Computed values

MgCdSe2 (P-4m2), +1.5% biaxial strain in the (100) plane, other dimensions held by HISS => theoretical band gap Eg 2.60 eV
CaYC4 (Cmmm), +2% uniaxial strain along [001] by HSE06 => theoretical band gap Eg 0.00 eV
KNaLi2Be4P4 (C2/m) by HSE06 => theoretical band gap Eg 1.92 eV
tetragonal AsBiOSr₄ (#107), in the Sr₄PBiO lattice by DD-r2SCANH => theoretical band gap Eg 2.08 eV
tetragonal Li₂O₂Sr (#141) by HSE06 => theoretical band gap Eg 4.66 eV
monoclinic CdHg₂Mg₃Te₆ (#12) by HLE17 => theoretical band gap Eg 0.98 eV
tetragonal Ba₃MgN₂O (#123) by evGW0@r2SCAN => theoretical band gap Eg 0.71 eV
orthorhombic CaS₃ (#41), in the SrS₃ lattice by PBEsol => theoretical band gap Eg 0.81 eV
BN (F-43m), -1% uniaxial strain along [001] by ωB97X => theoretical band gap Eg 10.99 eV [observed: unstrained BN (zinc blende, F-43m): band gap 6.1 eV (indirect)]
monoclinic CSi₃ (#12), biaxial ε∥ = -0.75%, (001) plane by HSE06 => theoretical band gap Eg 0.00 eV
rutile O₂W, biaxial ε∥ = +0.5%, (100) plane by TM => theoretical band gap Eg 0.00 eV
tetragonal ordered Si₀.₁Ge₀.₉ (#119), -0.8% [110] uniaxial strain by HSE06 => theoretical band gap Eg 0.86 eV
orthorhombic CdMg₂STe₂ (#21) by PBEsol => theoretical band gap Eg 0.60 eV
orthorhombic Mg₃O₈V₂ (#64) by PBEsol => theoretical band gap Eg 3.35 eV [observed: optical gap 3.85 eV (fundamental absorption boundary, optical absorption)]
tetragonal Al₂SiTe (#122), [001], [100] shear strain component = +1.5% by PBE0 => theoretical band gap Eg 2.21 eV
rhombohedral Ir₃Sc₄ (#166) by r2SCAN => theoretical band gap Eg 0.00 eV
SrCd2F6 (P-31m) by GW (G0W0@HSE06) => theoretical band gap Eg 8.04 eV
monoclinic AgAu₂RbSe₂ (#12), in the CsAgAu₂Se₂ lattice by PBEsol => theoretical band gap Eg 1.26 eV
fcc Pd, biaxial ε∥ = +1.6%, (110) plane by WC => theoretical band gap Eg 0.00 eV [observed: unstrained Pd (Fm-3m): band gap 0 eV (a metal, no gap)]
monoclinic ordered AlSi₀.₅Ge₀.₅P (#8) by LDA => theoretical band gap Eg 0.69 eV
tetragonal CoFeS₂ (#115) by LDA (VWN) => theoretical band gap Eg 0.00 eV
Al2BAs3 (P3m1), -1% uniaxial strain along [0001] by HSE06 => theoretical band gap Eg 1.20 eV
double perovskite Ba₂O₆SbY (#225) by AK13 => theoretical band gap Eg 4.65 eV
hexagonal AlPdTi (#194), +2% biaxial strain in (0001), no Poisson relaxation by r2SCAN => theoretical band gap Eg 0.00 eV
tetragonal ordered K₀.₅Na₀.₅MgAs (#99) by HSE06 => theoretical band gap Eg 1.70 eV
trigonal ordered CdSe₀.₅Te₀.₅ (#156) by r2SCAN => theoretical band gap Eg 0.62 eV
Ca3SeC3 (Cmmm), +1.5% uniaxial strain along [010], other dimensions held by HSE06 => theoretical band gap Eg 1.03 eV
monoclinic Ga₂Na₂OSe₃ (#5), +1% [010] uniaxial strain, lateral dimensions fixed by HSE06 => theoretical band gap Eg 2.71 eV
InAl2P2As (P3m1) by PBEsol => theoretical band gap Eg 0.67 eV
monoclinic Ba₆BiBr₃Sb₂ (#12) by HSE06 => theoretical band gap Eg 1.49 eV
cubic Cd₆HfO₈ (#225), in the Ca₆HfO₈ lattice by HSE06 => theoretical band gap Eg 1.41 eV
trigonal CaCd₂Sb₂ (#164), at 4 GPa by HSE06 => theoretical band gap Eg 0.84 eV